According to PBEsol, SrMg2As2 (space group I4/mmm) has a calculated lowest direct bandgap of 1.05 eV.
At the HSE06+D3 level, γ-PdCl2 (space group P21/c) shows a calculated lowest direct bandgap of 2.50 eV and a density ρ of 4.56 g/cm^3. Measurements on PdCl2 (rhombic, Pnnm) find a density of 4 g/cm³.
At the HSE06 level, InSbF₆ (space group R3̄, #148) shows a calculated lowest direct bandgap of 4.88 eV.
At the HSE06 level, AgCdScI6 (space group P312) shows a calculated lowest direct bandgap of 2.41 eV.
At the HSE06 level, Zn₄GaPS₄ (space group I4̄, #82) shows a calculated lowest direct bandgap of 2.80 eV.
At the HSE06 level, Cd2Cl3 (space group C2/m) shows a calculated lowest direct bandgap of 3.82 eV.
At the HSE06 level, K₃CuMo₂O₈ (space group P2₁/c, #14) shows a calculated lowest direct bandgap of 3.29 eV.
At the HSE06 level, KSnF₃ (space group R3c, #161) shows a calculated lowest direct bandgap of 5.27 eV.
At the r2SCAN+rVV10 level, NiCr₂S₄ (space group C2/m, #12) shows a calculated lowest direct bandgap of 0.71 eV.
At the HSE06 level, Pb₂ZnTeO₆ (space group R3m, #160) shows a calculated lowest direct bandgap of 3.00 eV.
According to HSE06, Lu(NO₂)Cl₂ (space group Amm2, #38) has a calculated lowest direct bandgap of 4.65 eV.
At the r2SCAN level, ordered Ba₀.₅Ca₀.₅Ga₂O₄ (space group Imm2, #44) shows a calculated lowest direct bandgap of 3.85 eV.
According to HSE06, Ga2Al4O9 (space group C2/c) has a calculated lowest direct bandgap of 6.59 eV.
According to HSE06, InReO₄ (space group I4₁/a, #88) has a calculated lowest direct bandgap of 2.26 eV and a calculated band gap with SOC of 2.16 eV.
According to HSE06, AgAlO₂ (space group I4̄2d, #122) has a calculated lowest direct bandgap of 2.64 eV, a density ρ of 5.43 g/cm^3 and a ΔE vs. competing phases of 46 meV atom⁻¹.
According to HSE06, Hg2NbCl7 (space group Cm) has a calculated lowest direct bandgap of 2.34 eV.